Compound, Space group, Functional, Remark, Formation energy referenced to the P1 phases of Mg4ZnSSe4 and Mg4ZnSTe4 [meV per atom]
Mg4ZnSTe2Se2, "P1, no. 1", SCAN0, doubtful: it includes the strain energy of another functional's geometry, 15.67
Mg4ZnSTe3Se, "P1, no. 1", SCAN0, doubtful: it includes the strain energy of another functional's geometry, 10.59